DFT results

At the harmonic transition-state theory on optB88-vdW//rev-vdW-DF2 level, CHCC* → CCC* + H* on θ-CuAl2(101) (Al/Cu-terminated) (remark: the same calculation in rev-vdW-DF2 missed its lab check on barriers; the surface itself rearranges) shows a log10 of the forward rate constant in s⁻¹ (200 °C) of -3.2, a log10 of the forward rate constant in s⁻¹ (300 °C) of -0.4, a log10 of the forward rate constant in s⁻¹ (400 °C) of 1.6 and a log10 of the backward rate constant in s⁻¹ (300 °C, per site at unit coverages) of 4.7.

According to harmonic transition-state theory on RPBE//rev-vdW-DF2, surface reaction COOH* → CO* + OH* over Al-terminated D0_23-ZrAl3(110) has a log10 of the forward rate constant in s⁻¹ (200 °C) of 2.3, a log10 of the forward rate constant in s⁻¹ (300 °C) of 4.2, a log10 of the forward rate constant in s⁻¹ (400 °C) of 5.5 and a log10 of the backward rate constant in s⁻¹ (300 °C, per site at unit coverages) of -3.4.

According to harmonic transition-state theory on r²SCAN+rVV10//rev-vdW-DF2, the reaction Mo(CH2CHCH2)4* → Mo(CH2CHCH2)3(CH2CHCH)* + H* on Mo(110) precovered with 11.4 O per nm² (1.75 nm² cell) (remark: the same calculation in rev-vdW-DF2 missed its lab check on clean surfaces' barriers; the layer has a lower arrangement that the search missed; the layer rearranges into a higher form than its reference, and a lower one may exist; a lower path may have been missed; may be too fast, as any rise to the separated fragments isn't counted) has a log10 of the forward rate constant in s⁻¹ (200 °C) of 0.5, a log10 of the forward rate constant in s⁻¹ (300 °C) of 2.8, a log10 of the forward rate constant in s⁻¹ (400 °C) of 4.3 and a log10 of the reaction probability per collision from the gas (300 °C, if the layer doesn't block it) of -3.0.

According to harmonic transition-state theory on r²SCAN+rVV10//rev-vdW-DF2, the reaction HI* → H* + I* on Ru(0001) precovered with 1.9 chd per nm² (1.59 nm² cell, chd: 1,3-cyclohexadiene) (remark: the same calculation in rev-vdW-DF2 missed its lab check on clean surfaces' barriers; the saddle is mainly another motion than the bond's breaking) has a log10 of the forward rate constant in s⁻¹ (200 °C) of 11.6, a log10 of the forward rate constant in s⁻¹ (300 °C) of 11.8, a log10 of the forward rate constant in s⁻¹ (400 °C) of 12.0 and a log10 of the backward rate constant in s⁻¹ (300 °C, per site at unit coverages) of -8.5.